First-principles data

Within scalar-relativistic PBE0, an isolated system of one neutral magnesium atom and one neutral chlorine atom (zero of energy at infinitely separated atoms, lowest electronic state obtained) (remark: not checked against measurements) is found to have an interaction energy (0.9 Å apart) of 81.01 eV, an interaction energy (1 Å apart) of 56.24 eV, an interaction energy (1.1 Å apart) of 39.28 eV, an interaction energy (1.2 Å apart) of 26.68 eV, an interaction energy (1.3 Å apart) of 17.15 eV and an interaction energy (1.4 Å apart) of 10.19 eV.